Crystal	System	Method	Remark	Result
NMe3 adsorbed on bare monoclinic WO3(001)	molecular adsorption, coverage 0.92 nm⁻²	r2SCAN+rVV10	-	adsorption energy (negative if bound) -1.16 eV
H2S/α-quartz SiO2(0001) (9.7 F nm⁻²)	molecular adsorption, coverage 0.70 nm⁻²	CCSD(T)-corrected RPA+rSE//r2SCAN+rVV10	not checked against measurements	adsorption energy (negative if bound) -0.18 eV
SiI4 adsorbed at the bare (0001) face of α-Al2O3	molecular adsorption, coverage 0.73 nm⁻²	r2SCAN+rVV10	not checked against measurements; at best metastable, as a reacted form is lower in r2SCAN+rVV10	adsorption energy (negative if bound) -1.06 eV
Si2H6 adsorbed on Si-terminated t-MoSi2(112)	-	RPBE//rev-vdW-DF2	the same calculation in rev-vdW-DF2 missed its lab check	adsorption energy (negative if bound) 0.21 eV; formation energy (against SiH4(g) and H2(g)) 0.33 eV
CH3NC(CH3)NCH2 on Ir(111)	-	rev-vdW-DF2	this method missed its lab check	adsorption energy (negative if bound) -3.32 eV; formation energy (against CH4(g), NH3(g) and H2(g)) 2.82 eV
HI adsorbed on Mo(110) precovered with 8.9 Cl per nm²	1.12 nm² cell	RPBE//rev-vdW-DF2	the same calculation in rev-vdW-DF2 missed its lab check on clean surfaces	adsorption energy (negative if bound) 0.14 eV
HN(CH3)2 adsorbed on the Mo/N-terminated (001) surface of β-Mo2N	-	optB88-vdW//rev-vdW-DF2	the same calculation in rev-vdW-DF2 missed its lab check	adsorption energy (negative if bound) -1.57 eV; formation energy (against CH4(g), NH3(g) and H2(g)) 0.31 eV
AlI3 adsorbed on Al-terminated θ-CuAl2(001) precovered with 15.7 Al per nm²	supercell area of 1.46 nm²	optB88-vdW//rev-vdW-DF2	the same calculation in rev-vdW-DF2 missed its lab check on clean surfaces; an adsorbed state may be short-lived	adsorption energy (negative if bound) -1.98 eV; change in adsorption energy from the clean surface (positive if weaker) 0.29 eV
CF4 adsorbed on the bare (0001) facet of Ru	molecular adsorption, coverage 0.99 nm⁻²	vdW-DF2	the same calculation in r2SCAN+rVV10 missed its lab check	adsorption energy (negative if bound) -0.17 eV
AlMe2Cl adsorbed on Ge(111), with one H on each top Ge atom	coverage 0.80 per nm², intact	rev-vdW-DF2//r2SCAN+rVV10	not checked against measurements; counts from the monomer, though the vapour can be largely dimers	adsorption energy (negative if bound) -0.49 eV
H* on clean β-Si3N4(10-10)	surface coverage 0.76 /nm²	rev-vdW-DF2//r2SCAN+rVV10	not checked against measurements	adsorption energy (negative if bound) -3.92 eV; adsorption energy (against half a free H2 molecule) -1.49 eV
AlCl3 adsorbate on the W-terminated face of bare WC(0001)	molecular adsorption, coverage 1.14 nm⁻²	rev-vdW-DF2	the same calculation in r2SCAN+rVV10 missed its lab check; counts from the monomer, though the vapour can be largely dimers; at best metastable, as a reacted form is lower in r2SCAN+rVV10	adsorption energy (negative if bound) -2.48 eV
tBuOH adsorbed on hydroxylated anatase TiO2(001), with 4.7 terminal OH per nm²	coverage 0.78 per nm², intact	RPBE-D3//r2SCAN+rVV10	not checked against measurements; the real surface's reconstruction is left out	adsorption energy (negative if bound) -0.83 eV
surface-bound Si2Cl6 on silicon-terminated TaSi2(10-12)	-	r2SCAN+rVV10//rev-vdW-DF2	the same calculation in rev-vdW-DF2 missed its lab check	adsorption energy (negative if bound) -0.54 eV; formation energy (against HCl(g), SiH4(g) and H2(g)) -5.46 eV
AlF3 adsorbed on Al/Co-terminated CoAl(110)	-	r2SCAN+rVV10//rev-vdW-DF2	the same calculation in rev-vdW-DF2 missed its lab check; the slab's lower magnetic state isn't used	adsorption energy (negative if bound) -2.05 eV; formation energy (against Al(s), HF(g) and H2(g)) -5.84 eV
TiCl4/RuO2(110), clean surface	molecular adsorption, coverage 0.85 nm⁻²	rev-vdW-DF2	the same calculation in r2SCAN+rVV10 missed its lab check; at best metastable, as a reacted form is lower in r2SCAN+rVV10	adsorption energy (negative if bound) -1.26 eV
SiF(CH3)3 on W(110)	-	RPBE//rev-vdW-DF2	the same calculation in rev-vdW-DF2 missed its lab check	adsorption energy (negative if bound) 0.20 eV; formation energy (against CH4(g), SiH4(g), HF(g) and H2(g)) -0.06 eV
SiCl4/fluorinated m-ZrO2(-111) (18.0 F nm⁻²)	molecular adsorption, coverage 0.75 nm⁻²	RPA@PBEsol//r2SCAN+rVV10	not checked against measurements; the surface is metastable, as it has a lower form	adsorption energy (negative if bound) -0.34 eV
HF adsorbate on an a-Si2N2O slab (areal densities in nm⁻²: NH2 = 1.7, OH = 3.4, NH = 3.4)	molecular adsorption, coverage 0.85 nm⁻²	ωB97M-V//r2SCAN+rVV10	not checked against measurements; one small patch, and a learned potential made the glass; the surface is metastable, as it has a lower form	adsorption energy (negative if bound) -0.75 eV
trisilylamine adsorbed on amorphous HfO2 with 6.7 OH per nm²	coverage 0.84 per nm², intact	HSE06-D3//r2SCAN+rVV10	not checked against measurements; one small patch, and a learned potential made the glass	adsorption energy (negative if bound) -1.11 eV
SiMe3(NMe2) adsorbed on Si(100)-(2×1), with one Cl on each dimer atom	molecular adsorption, coverage 0.85 nm⁻²	ωB97M-V//r2SCAN+rVV10	not checked against measurements	adsorption energy (negative if bound) -0.50 eV
surface-bound SiH3CH3 on silicon-terminated NbSi2(10-12)	-	RPBE//rev-vdW-DF2	the same calculation in rev-vdW-DF2 missed its lab check	adsorption energy (negative if bound) -0.10 eV; formation energy (against CH4(g), SiH4(g) and H2(g)) 0.23 eV
Mo(NMe2)4 adsorbed on TiN(111), with a full layer of O in the places of the next N, and H on one O in three	molecular adsorption, coverage 1.08 nm⁻²	r2SCAN+rVV10	not checked against measurements; an idealized termination; at best metastable, as a reacted form is lower in r2SCAN+rVV10	adsorption energy (negative if bound) -1.16 eV
CO2 over hydroxylated h-La2O3(0001) (hexagonal, 10.0 OH per nm²)	molecular adsorption, coverage 0.83 nm⁻²	rev-vdW-DF2//r2SCAN+rVV10	not checked against measurements; one of several forms of this termination; the surface is metastable, as it has a lower form; a bond of the surface opens	adsorption energy (negative if bound) -1.25 eV
HfI4 on H-precovered Co(0001) at one monolayer, H in fcc hollows	molecular adsorption, coverage 1.19 nm⁻²	r2SCAN+rVV10	not checked against measurements	adsorption energy (negative if bound) -0.70 eV
Hf(OMe)4 adsorbed on Si0.5Ge0.5(100)-(2×1), with one H on each dimer atom	coverage 0.82 per nm², intact	r2SCAN+rVV10	not checked against measurements; one random arrangement of the alloy; counts from the monomer, though the vapour can be largely dimers; at best metastable, as a reacted form is lower in r2SCAN+rVV10	adsorption energy (negative if bound) -0.55 eV
SiCl2 adsorbed on Si-terminated NiSi2(111)	-	rev-vdW-DF2	this method missed its lab check	adsorption energy (negative if bound) -1.76 eV; formation energy (against HCl(g), SiH4(g) and H2(g)) -1.95 eV
atomic Cl adsorbed on hydroxylated rutile SnO2(110), with 4.7 terminal OH and 4.7 bridging OH per nm²	surface coverage 0.78 /nm²	RPBE-D3//r2SCAN+rVV10	not checked against measurements; depends on the slab's thickness	adsorption energy (negative if bound) -0.62 eV; adsorption energy (against half a free Cl2 molecule) 0.68 eV
CH3C(CH2)NH2 on Rh(111)	-	RPBE//rev-vdW-DF2	the same calculation in rev-vdW-DF2 missed its lab check	adsorption energy (negative if bound) -0.57 eV; formation energy (against CH4(g), NH3(g) and H2(g)) 3.08 eV
Hf(NEtMe)4 adsorbed on 4H-SiC(0001), with one OH on each top Si atom	coverage 0.56 per nm², intact	rev-vdW-DF2//r2SCAN+rVV10	not checked against measurements; an idealized termination	adsorption energy (negative if bound) -0.62 eV
HfCp(NMe2)3 adsorbed on bare cubic TaN(100), distorted	molecular adsorption, coverage 0.65 nm⁻²	r2SCAN+rVV10	this method missed its lab check; the thin slab distorts; the surface is metastable, as it has a lower form; a bond of the surface opens	adsorption energy (negative if bound) -3.74 eV
iPr-dad adsorbed on Ni/Si-terminated NiSi(111)	iPr-dad: 1,4-diisopropyl-1,4-diazabutadiene	r2SCAN+rVV10//rev-vdW-DF2	the same calculation in rev-vdW-DF2 missed its lab check; the surface itself rearranges	adsorption energy (negative if bound) -4.00 eV; formation energy (against CH4(g), NH3(g) and H2(g)) 5.40 eV